Compound & Case & Functional & Remark & Rh magmom, relaxed site [μ_B] & Separation of the rhodium atom from its closest neighbor in the relaxed state [Å] \\
\hline
additional rhodium atom in the amorphous Ti37Al27C36 matrix & largest-void insertion with ionic relaxation, mean of the per-site values & r²SCAN & a learned potential made the glass & 0.0 & 2.16 \\